Q: What does r2SCAN+rVV10 give for a shorted capacitor of polar (Pca21) ZrO2 (111) between Ru(0001) electrodes (6 cation planes thick, hcp Ru strained to fit the film, abrupt single-domain model, polarization counted from cubic fluorite, with 1/2 O removed and 1/2 F added for each outermost cation at its top interface, polarized toward the top interface, at the interface that the polarization points toward) (remark: not checked against measurements)?
A: The d(outermost film cations–first electrode plane) is 2.70 angstrom, the Δz<sub>buckling</sub> (first electrode layer) is 0.10 angstrom, the net charge of the nearer electrode half by Bader partitioning, normalised to interface area is -2.26 e/nm², the mean Bader charge q<sub>Bader</sub> of the film's outermost F is -0.82 e, the mean Bader charge q<sub>Bader</sub> of the film's outermost O is -1.25 e and the max. height of film F above the film's terminating cation layer is 0.24 angstrom.

Task: estimate the r2SCAN+rVV10 result for a shorted capacitor of polar (Pca21) Hf0.5Zr0.5O2 (001) between Si-ended CoSi2(001) electrodes (8 cation planes thick, ordered alloy, fluorite-type CoSi2 strained to fit the film, abrupt single-domain model, polarization counted from cubic fluorite, with 1/2 N added for each outermost cation at its top interface, polarized toward the top interface, at the interface that the polarization points away from) (remark: not checked against measurements; the electrode is strained by up to 5.1%).
Answer: d(outermost film cations–first electrode plane) 2.83 angstrom, Δz<sub>buckling</sub> (first electrode layer) 0.10 angstrom, net charge of the nearer electrode half by Bader partitioning, normalised to interface area 3.97 e/nm², mean Bader charge q<sub>Bader</sub> of the film's outermost O -1.50 e and max. height of film O above the film's terminating cation layer 1.21 angstrom

Task: estimate the r2SCAN+rVV10 result for a ferroelectric Pca2_1 Hf<sub>0.5</sub>Zr<sub>0.5</sub>O<sub>2</sub>(111) film sandwiched between Ru(0001) electrodes under short-circuit conditions (6 cation planes thick, ordered alloy, hcp Ru strained to fit the film, abrupt single-domain model, polarization counted from cubic fluorite, with Al in place of the metal of the electrode's first plane at its top interface, polarized toward the top interface, at the interface that the polarization points toward) (remark: not checked against measurements).
Answer: d(outermost film cations–first electrode plane) 2.80 angstrom, Δz<sub>buckling</sub> (first electrode layer) 0.32 angstrom, net charge of the nearer electrode half by Bader partitioning, normalised to interface area 1.98 e/nm², mean Bader charge q<sub>Bader</sub> of the film's outermost O -1.47 e and max. height of film O above the film's terminating cation layer 0.97 angstrom

Task: estimate the r2SCAN+rVV10 result for a shorted capacitor of wurtzite Al0.67Sc0.33N (0001) between W(110) electrodes (8 cation planes thick, ordered alloy with zigzag chains of the rarer cation, bcc W strained to fit the film, abrupt single-domain model, with 1 N added for each outermost cation at its top interface, polarized away from the top interface, at the interface that the polarization points away from) (remark: not checked against measurements; an electrode reconstructed).
Answer: d(outermost film cations–first electrode plane) 3.51 angstrom, Δz<sub>buckling</sub> (first electrode layer) 1.64 angstrom, net charge of the nearer electrode half by Bader partitioning, normalised to interface area 15.29 e/nm², mean Bader charge q<sub>Bader</sub> of the film's outermost N -1.60 e and max. height of film N above the film's terminating cation layer 4.77 angstrom